DFT results

We ran PBEsol on rescaled r²SCAN geometries on the Rh-C pair (Rh on Cu's site and interstitial C) in Cu in Fm-3m (108-site supercell, 1.87 Å apart, sharing 4 host neighbours, C beside 5 Cu) (remark: not checked against measurements) and found that its binding energy (positive if they attract) is 0.534 eV.